Simulation summary

Formula	Symmetry	System	Theory	Remark	Result
interstitial Cu atom in the vicinity of the a-HfO2/a-InGaZn4O7 interface	-	1.7 Å past interface 2 into the amorphous InGaZn4O7, for q = +3 bound to 4 O, for q = +1 bound to 3 O + 2 Zn	HSE06	one site in one model	net spin moment (charge state +3) 0.00 μB; length of the Cu atom's shortest bond, to O (charge state +3) 1.766 Å; intrinsic atomic orbital (IAO) charge of the Cu atom (charge state +3) 1.35 e
amorphous oxide with a metal composition of In:Ga:Zn = 5:1:6	-	In atom (bonded to 5 O at 2.10 to 2.21 Å), melt-quench model no. 7, without defects	LAK on r2SCAN geometries	such values missed their lab check, which had only other elements; a learned potential made the glass	quadrupole coupling C_Q of ¹¹⁵In 128 MHz
free-standing (001) slab of monoclinic (P21/c) HfO2 with 6 cation layers	-	Dy-doped on Hf sites in a 2×1 cell, 2 Dy and 1 O vacancy per 53 Å² cell, bare, dopants in the outermost cation layer	LDA on r2SCAN+rVV10 geometries	not checked against measurements	solution energy (taking up bixbyite Dy2O3 and giving off monoclinic HfO2) -0.479 eV per Dy; change on doping in the vacuum-level step (face near the dopants minus far face) -0.63 eV
O(Hf)2 dangling-bond defect near the a-HfO2/ML-WSe2 interface	-	1.2 Å into the amorphous HfO2 from interface 2, total charge 0, reaction: O-H + H′2 → O-H′ + HH′	HISS + transition-state theory with a kT/h prefactor	one path at one site in one model; an end point may not be fully relaxed; more than one step, with one saddle converged; not checked against measurements	log10 of the zero-point-corrected reverse rate per second (at 125 °C) -0.6; log10 of the zero-point-corrected reverse rate per second (at 400 °C) 5.2
C–H-terminated 4H-SiC(000-1) (one H on each outermost C)	-	recoil ejection of Si from the surface, PKA: Si with 4 Si–C bonds to the surface, depth from topmost atom: 1.70 Å, E_PKA = 17.81 eV, direction: outward normal, cell: 0.98 nm², temperature: 0 K, one trajectory	r2SCAN molecular dynamics	-	greatest force pulling the Si back 6.82 eV/Å; rise of the Si at the greatest force 0.63 Å; angle of its flight from the normal (as the Si comes clear) 23 degrees; kinetic energy of its lateral motion (as the Si comes clear) 0.05 eV; kinetic energy of the slab (as the Si comes clear) 2.35 eV; largest displacement in the slab (as the Si comes clear) 1.61 Å
bare (100) face of diamond, reconstructed 2×1 with symmetric dimers	-	surface C atom (bonded to 3 C, and to Si of the adsorbate; 0.2 Å above the adsorbate-free surface's top heavy atom) beside reacted SiMe3(NMe2) (split into C4H12NSi (on C) and CH3 (on C)), surface coverage 0.99 nm⁻²	r2SCAN+rVV10	other products may be lower	shortest bond length C-C 1.55 Å; longest bond length C-C 1.67 Å; bond length C-Si (to the adsorbate) 1.95 Å
HfZrO4 (HZO)	Cmmm, orthorhombic	cerium substituting for zirconium	r2SCAN with HSE06 band edges	such peaks were too low in GaN; not checked against measurements	emission peak if radiative (hole capture at charge -1) 2.56 eV
wurtzite GaN	P63mc	Sc on Ga's site next to Zn on Ga's site, charge -1, atom: N with 2 Ga at 1.90 Å, 1 Zn at 2.02 Å and 1 Sc at 2.03 Å, 2.0 Å from the defect	PBEsol ΔSCF on r2SCAN geometries	such values missed their lab check	core-level N 1s binding-energy shift (relative to the perfect crystal) -1.18 eV
rutile tin dioxide	-	chromium substituting for tin, charge +2, spin 1, about C2v symmetry, nucleus: Sn with 6 O at 2.02 to 2.21 Å, 4.08 Å from the atom with the most spin, mean of 2 alike	HSE06	-	net spin on the atom (in its Voronoi cell) -0.006 electrons; net s spin on the atom (in its PAW sphere) -0.003 electrons; net p spin on the atom (in its PAW sphere) -0.006 electrons; net d spin on the atom (in its PAW sphere) -0.003 electrons; net f spin on the atom (in its PAW sphere) 0.001 electrons
AlN (aluminum nitride)	-	complex formed by gallium substituting for aluminum and a vacancy on the aluminum sublattice, q = -2, S = 1/2, approximate Cs symmetry	HSE06	-	net spin on all the Al atoms 0.00 electrons; net spin on all the Ga atoms 0.00 electrons; net spin on all the N atoms 1.00 electrons
NbSi2 (niobium disilicide)	P6222, hexagonal	diffusion of interstitial vanadium	optB86b-vdW on r2SCAN geometries	not checked against measurements	migration barrier (in all three dimensions) 1.13 eV; solution energy at the highest saddle (against bulk V) 4.34 eV
cluster of 2 Re atoms on the clean rutile TiO2(110) surface	-	best structure from the search, no reaction with the substrate	PBEsol	the same calculation in r2SCAN+rVV10 missed its lab check; depends on the slab's thickness	energy per atom relative to the bulk metal 3.63 eV; binding energy per atom against free atoms (positive if bound) 5.16 eV
TiSi (titanium monosilicide)	Pnma, orthorhombic	platinum in an interstitial position	PBEsol on r2SCAN geometries	not checked against measurements; it pushes an atom of Si off its site	solution energy (against bulk Pt) 2.92 eV
orthorhombic antipolar HfO2 (space group No. 61, Pbca) containing titanium on 6.25% of its cation sites	-	-2% biaxial strain relative to the polar phase's (111) plane, lowest-energy orientation for this phase, one Hf30Ti2O64 SQS cell	HSE06 on r2SCAN+rVV10 geometries	not checked against measurements	calculated band gap (counting any defect levels) 4.8 eV
gaseous PCl2Br	-	name: bromodichlorophosphine	binary-encounter-Bethe (BEB) theory on Hartree-Fock orbitals with an ωB97M-V threshold	this method missed its lab check	peak total electron-impact ionization cross section 12.8 Å²
Si dangling bond (backed by three O) with added O near the interface of SiO2 on Si0.75Ge0.25(110) strained to Si	-	4.3 Å from interface 2 on the amorphous SiO2 side	TASK	one site in one model; one charge is only metastable; a lower structure may be missing; the same calculation in HSE06 missed its lab check	transition level above valence band of Si0.75Ge0.25 (0/-1) -0.64 eV
β-Si3N4(0001) with 6.0 F and 6.0 NH per nm²	-	etch step (*N)2(*NH)SiF + HCl(g) → (*N)(*NH)SiClF + *NH (HCl breaking the Si-N back bond (to *N)), 1.50 nm² cell	HSE06-D3(BJ)//r2SCAN+rVV10 with a ωB97M-V cluster correction	r2SCAN+rVV10 missed its lab check on barriers; a higher saddle may lie on the way; the saddle covers only a later part of the step	activation barrier (from the adsorbed state) 1.72 eV; transition-state energy (relative to the separated reactants) 1.46 eV; overall barrier (largest rise from any state to a later one) 1.72 eV
subsurface interstitial N under the Al-terminated θ-CuAl2(001) surface	-	the most weakly bound atom of an adsorbed layer of 5.5 N atoms/nm² (4 per cell), with the others left on the surface, most stable site 2.15 to 5 Å deep	r2SCAN+rVV10 on rescaled rev-vdW-DF2 geometries	the same calculation in rev-vdW-DF2 missed its lab check on pure metals	energy relative to N on the surface 0.72 eV
Br-terminated Si(100)-(2×1) (one Br per dimer atom)	-	C atom (in CH3; bonded to 3 H, and to Si of the surface) of reacted AlMe3 (split into C2H6AlBr (with Br from the slab, with no bond to the surface) and CH3 (on Si)), surface coverage 0.85 nm⁻²	HSE06 ΔSCF on r2SCAN+rVV10 geometries	not checked against measurements; other products may be lower	core-level C 1s binding-energy shift (relative to C bonded to 3 H and Al in gaseous AlMe3) -0.40 eV
monoclinic HfO2	P21/c	C on O's site next to Ca on Hf's site, charge 0, spin 1, on the O site with 3 Hf at a mean 2.08 Å, about C1 symmetry, nucleus: Ca with 6 O at 2.16 to 2.36 Å and 1 C at 2.42 Å, part of the defect, 2.42 Å from the atom with the most spin	r2SCAN on HSE06 geometries	-	quadrupole coupling eQVzz/h of ⁴³Ca -2.90 MHz; net spin on the atom (in its Voronoi cell) 0.040 electrons
alpha-alumina	R-3c, rhombohedral	sodium substituting for aluminum, charge state -1, total spin 1/2, approximate point group C1	PBEsol on HSE06 geometries	-	net spin on all the Al atoms 0.00 electrons; net spin on all the Na atoms 0.01 electrons; net spin on all the O atoms 0.99 electrons
BH3_ads on platinum (111)	-	-	RPBE//rev-vdW-DF2	the same calculation in rev-vdW-DF2 missed its lab check on binding energies	harmonic free energy of adsorption at 10 Pa (200 °C) -0.57 eV; harmonic free energy of adsorption at 10 Pa (300 °C) -0.32 eV; harmonic free energy of adsorption at 10 Pa (400 °C) -0.07 eV
the aqueous oxidation of the Si-Si bond of Si(SiH3)F2-SiH3 (a cluster model of silicon) by HO2⁻	-	2 further explicit waters, etchant at 1 mol/L, multistep oxidation	LC-ωPBE-D3(BJ)/SMD//B3LYP-D4	this method missed its lab check	Gibbs energy of the reactant complex relative to the separated reactants (25 °C) 26.6 kJ/mol; Gibbs energy of the intermediate relative to the separated reactants (adduct, 25 °C) -36.1 kJ/mol; Gibbs energy of the second transition state relative to the separated reactants (Si-O forms, Si-Si breaks, O-O breaks and H transfer, 25 °C) 4.6 kJ/mol; Gibbs energy of the product complex relative to the separated reactants (25 °C) -580.1 kJ/mol
pristine In0.5Ga0.5As(110)	-	C atom (bonded to H and 2 C) of intact adsorbed acetylacetone (enol), surface coverage 0.69 nm⁻²	r2SCAN ΔSCF on r2SCAN+rVV10 geometries	not checked against measurements; the alloy is an ordered stand-in; less sure, as electrons probably drifted into a level that the hole pulls down	core-level C 1s binding-energy shift (relative to C bonded to H and 2 C in gaseous Hacac) -0.21 eV; final-state (screening) part of the C 1s shift (relative to C bonded to H and 2 C in gaseous Hacac) -1.71 eV